First-principles data

## Li₈O₆Ti(0001) surface (R-3)
r²SCAN results
valence band maximum below the vacuum level: 3.92 eV

## CaGa₂GeN₄(102) surface (I-42m)
r²SCAN results
valence band maximum below the vacuum level: 4.62 eV

## ZrSi2O6 (C2/c), (110) surface
r²SCAN results
valence band maximum below the vacuum level: 7.16 eV

## Ba₂O₃Rb₂(001) surface (C2/m)
r²SCAN results
valence band maximum below the vacuum level: 1.74 eV

## TlGaTe2 (I4/mcm), (110) surface
r²SCAN+rVV10 results
valence band maximum below the vacuum level: 4.50 eV

## Mg₂O₄Si(130) surface (Cmc2₁)
r²SCAN results
valence band maximum below the vacuum level: 5.56 eV

## Br₆Cs₂RbY(110) surface (Fm-3m)
r²SCAN+rVV10 results
valence band maximum below the vacuum level: 6.41 eV

## alabandite (MnS), (100) face
r²SCAN results
valence band maximum below the vacuum level: 4.94 eV

## SSn₃Te₂(10-12) surface (P-3m1)
r²SCAN+rVV10 results
valence band maximum below the vacuum level: 4.14 eV

## ilmenite MgO₃Sn(0001) surface
r²SCAN results
valence band maximum below the vacuum level: 6.22 eV

## BaThN2 (R-3m), (10-14) surface
r²SCAN results
valence band maximum below the vacuum level: 2.37 eV

## CaHBr (P4/nmm), (001) surface
r²SCAN+rVV10 results
valence band maximum below the vacuum level: 7.17 eV

## KPt₂S₃(0001) surface (R-3m)
r²SCAN results
valence band maximum below the vacuum level: 3.39 eV

## ClMg₂N(0001) surface (R-3m)
r²SCAN results
valence band maximum below the vacuum level: 5.84 eV

## Bi12TiO20 (I23), (310) surface
r²SCAN results
valence band maximum below the vacuum level: 5.26 eV

## F₆InLiTl₂(111) surface (Fm-3m)
r²SCAN results
valence band maximum below the vacuum level: 6.58 eV

## Pb₄SSe₃(110) surface (P4/mmm)
r²SCAN+rVV10 results
valence band maximum below the vacuum level: 4.62 eV

## NiO(100) surface (Fm-3m)
r²SCAN+U results
valence band maximum below the vacuum level: 5.23 eV
experiment: NiO (Fm-3m): ionisation energy = 5.4 eV

## Bi₂GeTe₄(0001) surface (R-3m)
r²SCAN+rVV10 results
valence band maximum below the vacuum level: 5.40 eV

## MgS₂Zn(112) surface (P-4m2)
r²SCAN+rVV10 results
valence band maximum below the vacuum level: 6.50 eV

## hexagonal antiperovskite Ba₃NSb(10-10) surface
r²SCAN results
valence band maximum below the vacuum level: 3.19 eV

## Li₂SnSrTe₄(100) surface (I-42m)
r²SCAN+rVV10 results
valence band maximum below the vacuum level: 6.03 eV

## Cd₂HgMgS₄(102) surface (I-42m)
r²SCAN+rVV10 results
valence band maximum below the vacuum level: 6.27 eV

## NaSi2N3 (Cmc21), (110) surface
r²SCAN+rVV10 results
valence band maximum below the vacuum level: 4.57 eV